Q: What does optPBE-vdW give for Bi(Ta) in L12 TaCo₃ (Pm-3m) (1/8 substitution)?
A: The substitution energy is 3.11 eV.

Q: What does DFT (r2SCAN) give for a (110)-oriented surface of MoPd₈ (I4/mmm) (t_film = 17.4 Å)?
A: The work function is 4.79 eV.

Q: What does HSE12s give for HoCuAs2 (P4/nmm)?
A: The calculated band gap is 0.00 eV.

Task: estimate the DFT (PBEsol) result for neutral Vac(N) (site 1 of 2) in In₈N₃As₅ (I-4m2) (32 atoms/cell).
Answer: density of states within about 0.4 eV of the Fermi level 0.345 states/eV per atom